At the r2SCAN level, MoTa2Ti4 [P-1] shows a worst-axis ρ0λ of 12.8 ×10⁻¹⁶ Ω m².

At the r2SCAN level, AlGa2V8 [C2/m] shows a worst-axis ρ0λ of 62.8 ×10⁻¹⁶ Ω m².